CuHfP2 (P4/nmm, tetragonal) by PBEsol -> phonon-limited basal-plane resistivity at 300 K 16.73 uOhm cm, ρ_c (phonon-limited, 300 K) 63.36 uOhm cm, λ 0.470, average distance an electron travels between collisions at 300 K 6.703 nm
tetragonal platinous sulfide, (100) biaxial strain, ε_∥ = -4.5%, ε_⊥ = 0 by PET-MAD-S 1.6 (machine-learned potential) -> minimum optical phonon frequency ω_min at the Γ point (imaginary modes negative) 104.6 cm^-1
Cs2PoBrCl5 (I4mm, tetragonal), (100) biaxial strain, ε_∥ = +3%, ε_⊥ = 0 by r2SCAN -> strain energy 4.524 meV atom⁻¹, average in-plane stress (σ_xx + σ_yy)/2 (tensile > 0) 0.634 GPa
YSeCl (F-43m, cubic) by vdW-DF-C09 -> minimum optical phonon frequency ω_min at the Γ point (imaginary modes negative) 147.9 cm^-1
Rb5AuO2Te (P4/mmm, tetragonal) by PBEsol -> enthalpy of formation -1.03 eV atom⁻¹
Ga5N3P2 (R3m, rhombohedral) by r2SCAN+SOC -> DOS near E_F (about ±0.2 eV) 0.042 states/eV per atom
BaB2GeO6 (R-3), -1.5% uniaxial strain along [0001] by TM -> atomic volume 11.7 Å³ per atom
Ga3BP3Sb (P3m1) by r2SCAN -> enthalpy of formation -0.09 eV atom⁻¹